Q: What does r2SCAN give for Li substituting for Pt in L12 Pt3Ag [Pm-3m] (1 in 24)?
A: The density of states within about 0.4 eV of the Fermi level is 0.800 states/eV per atom.

Task: estimate the N12 result for a neutral vacant Ge site (VGe) (6-fold site) in PdNi$_2$Ge$_4$ [#166] (supercell size: 28 atoms).
Answer: density of states within about 0.4 eV of the Fermi level 0.387 states/eV per atom

Task: estimate the PBEsol result for a Zr dopant on a Nb site (Zr$_{Nb}$) (site 2 of 2) in HfNb$_2$V$_3$N$_6$ [#156] (1 out of 8).
Answer: density of states within about 0.4 eV of the Fermi level 0.401 states/eV per atom

Task: estimate the PBEsol result for a Fe dopant on a Zn site (FeZn) (6-fold site) in Hf$_3$Zn$_3$N [#227] (1 out of 12).
Answer: density of states within about 0.4 eV of the Fermi level 0.621 states/eV per atom, spin polarisation near the Fermi level -8.16 %, net spin moment of the cell 0.489 μB and largest spin moment on one atom 1.367 μB

Task: estimate the r2SCAN+D3(BJ) result for an In dopant on a Ta site (InTa) in 3R-TaSe$_2$ [#160] (14.3% In doping).
Answer: density of states within about 0.4 eV of the Fermi level 0.485 states/eV per atom

Task: estimate the HSE06 result for Sn substituting for In (7-fold site) in Au5In3 [Cmcm] (1 in 12).
Answer: density of states within about 0.4 eV of the Fermi level 0.267 states/eV per atom

Q: What does r2SCAN give for a Sb dopant on a S site (SbS) (site 1 of 2) in CsCoS$_2$ [#71] (1 out of 16)?
A: The density of states within about 0.4 eV of the Fermi level is 0.366 states/eV per atom, the spin polarisation near the Fermi level is 17.40 %, the net spin moment of the cell is 27.97 μB and the largest spin moment on one atom is 2.537 μB.

Task: estimate the r2SCAN result for C_i (q = 0) in cubic NdFe4P12 [Im-3, no. 204] (cell size N_atoms = 34).
Answer: density of states within about 0.4 eV of the Fermi level 0.067 states/eV per atom, spin polarisation near the Fermi level 51.07 %, net spin moment of the cell 6 μB and largest spin moment on one atom 2.768 μB

Task: estimate the r2SCAN-L result for a Zr dopant on a Ta site (ZrTa) in TiTaCo$_5$Pt [#25] (1 out of 4).
Answer: density of states within about 0.4 eV of the Fermi level 1.010 states/eV per atom

Task: estimate the HSE06 result for a neutral H interstitial defect (H$_{i}$) in RbMnVBr$_6$ [#149] (supercell size: 27 atoms).
Answer: density of states within about 0.4 eV of the Fermi level 0.103 states/eV per atom, spin polarisation near the Fermi level 100 %, net spin moment of the cell 22 μB and largest spin moment on one atom 4.644 μB

Task: estimate the HSE06 result for a neutral vacant Sr site (VSr) in Sr$_2$Rh$_4$BiSb$_3$ [#21] (supercell size: 30 atoms).
Answer: density of states within about 0.4 eV of the Fermi level 0.557 states/eV per atom

Q: What does r2SCAN give for Zr3C2S [P63/mmc]?
A: The density of states within about 0.4 eV of the Fermi level is 0.207 states/eV per atom.

Q: What does rVV10 give for a Cl dopant on a S site (ClS) (site 3 of 7) in TaW$_3$S$_7$Te [#156] (1 out of 28)?
A: The density of states within about 0.4 eV of the Fermi level is 0.318 states/eV per atom.

Task: estimate the r2SCAN result for a Rb dopant on a Ba site (RbBa) in BaPtZn [#194] (1 out of 8) (remark: doubtful).
Answer: density of states within about 0.4 eV of the Fermi level 0.322 states/eV per atom

Task: estimate the HSE06 result for a Nb dopant on a Hf site (NbHf) in Hf$_4$CuSi [#124] (1 out of 16).
Answer: density of states within about 0.4 eV of the Fermi level 0.693 states/eV per atom

Task: estimate the r2SCAN-L result for ZrPd$_{14}$Sn [#123].
Answer: density of states within about 0.4 eV of the Fermi level 0.974 states/eV per atom

Q: What does r2SCAN+SOC give for a Ba dopant on a Ca site (BaCa) (12-fold site) in SrCa$_8$Mg$_4$ [#139] (12.5% Ba doping)?
A: The density of states within about 0.4 eV of the Fermi level is 0.961 states/eV per atom.

Q: What does r2SCAN+SOC give for a neutral Mo-on-Al antisite (next to 6 Al, 2 Cu, 2 Mo and 2 W) in WMo3Cu2Al10 [Cmmm] (32-atom cell)?
A: The density of states within about 0.4 eV of the Fermi level is 0.291 states/eV per atom.

Task: estimate the r2SCAN result for Y$_6$Ni$_3$PtAg$_6$ [#174].
Answer: density of states within about 0.4 eV of the Fermi level 0.588 states/eV per atom and energy of mixing from Y3Pt2Ag3 and Y3Ni2Ag3 in the P-62m structure 2.669 meV/atom

Task: estimate the PBEsol result for an In dopant on an Au site (InAu) (6-fold site) in YPdAu$_4$ [#160] (1 out of 16).
Answer: density of states within about 0.4 eV of the Fermi level 0.429 states/eV per atom

Task: estimate the HISS result for Hf5Ge3 [P63/mcm].
Answer: density of states within about 0.4 eV of the Fermi level 0.355 states/eV per atom

Task: estimate the mBEEF result for Ga substituting for Al (8-fold site) in Pd5Al3 [Pbam] (1 in 12).
Answer: density of states within about 0.4 eV of the Fermi level 0.321 states/eV per atom

Q: What does LAK give for La$_2$BiO$_2$ [#139]?
A: The density of states within about 0.4 eV of the Fermi level is 0.150 states/eV per atom.

Q: What does r2SCAN give for a H dopant on an O site (HO) in LaNiO$_3$ [#167] (1 out of 24)?
A: The density of states within about 0.4 eV of the Fermi level is 0.108 states/eV per atom, the spin polarisation near the Fermi level is 66.19 % and the largest spin moment on one atom is 1.225 μB.